Calculated properties

cubic MgPt$_3$ [#221] / LDA (remark: without LO-TO splitting) / top zone-centre optical mode: 286 cm⁻¹
L12 TiCo3 [Pm-3m], -1.2% biaxial strain in the (111) plane / MEAM (force field) (remark: without LO-TO splitting) / top zone-centre optical mode: 291 cm⁻¹
cubic KNaSe [#216] / PBEsol (remark: without LO-TO splitting) / top zone-centre optical mode: 154 cm⁻¹
BiN2F5 [Immm] / rVV10 (remark: doubtful: the differences between the cells may be largely numerical noise or rounding; without LO-TO splitting) / top zone-centre optical mode: 2323 cm⁻¹
Cd3Hg2SeTe4 [I-4m2] / LDA (remark: without LO-TO splitting) / top zone-centre optical mode: 182 cm⁻¹
Ca3La3AlGa2Si3 [C2] / PBEsol (remark: without LO-TO splitting) / top zone-centre optical mode: 337 cm⁻¹
monoclinic CsCl$_2$ [#12], lattice fixed to that of CsBr$_2$ / r²SCAN (remark: without LO-TO splitting) / top zone-centre optical mode: 366 cm⁻¹
Pb3SnO6 [R-3] / PBEsol (remark: without LO-TO splitting) / top zone-centre optical mode: 636 cm⁻¹